HSE predicts that Cd2Sr5Se7 in C2/m has a calculated least direct gap of 2.66 eV. r²SCAN gives Pt3PdS4 in Cmmm (temperature: 300) a mean lattice thermal conductivity with one isotope of each element at 300 K by the Boltzmann equation in r2SCAN of 53.92 W/(m K), a share of the lattice thermal conductivity that is tunnelling between modes at 300 K by the Boltzmann equation in r2SCAN of 0.0 % and a share of the heat-carrying phonons' scattering that is by four-phonon collisions at 300 K by the Boltzmann equation in r2SCAN of 9 %.